DFT results

Q: What does OFR2 give for Ti2Se [P63/mmc] (-2.4% biaxial strain in the (0001) plane)?
A: The density of states within about 0.2 eV of the Fermi level is 0.545 states/eV per atom, the energy relative to the unstrained cell is 14.10 meV/atom and the mean in-plane stress, positive in tension is -5.392 GPa.